Calculated properties

Crystal & System & Theory & Remark & Result \\
\hline
bare Ni(111) & reaction NH3 → NH2* + H* (dissociative adsorption), 0.83 nm² cell & r2SCAN+rVV10 & - & q_B(reacting Ni, TS) 0.15 e; q_B(reacting N, TS) -1.06 e; q_B(reacting H, TS) 0.09 e \\
NiO(100) at zero adsorbate coverage & etch step SOCl2(g) → Cl (on 1 Ni) + SOCl (on 2 Ni and 1 O), with the surface's Ni-O parted (SOCl2 breaking its S-Cl bond), 1.38 nm² cell & r2SCAN+rVV10 & no Hubbard U; the saddle covers only a later part of the step; the saddle may be that of another motion & Bader atomic charge of the reacting nickel atom in the transition-state structure 1.22 e; Bader atomic charge of the reacting oxygen atom in the transition-state structure -1.34 e; Bader atomic charge of the reacting sulfur atom in the transition-state structure 2.20 e; Bader atomic charge of the reacting chlorine atom in the transition-state structure -0.67 e \\